Simulation summary

r²SCAN gives tetragonal MnNiIr₂ in P4/mmm, tetragonal a magnetic moment of 0.00 μB/atom.

r2SCAN+rVV10 gives TlBiS2 in R-3m a calculated density of 7.41 g/cc, a ΔE vs. competing phases of -21 meV per atom and an atomisation energy per atom of 3.26 eV atom⁻¹.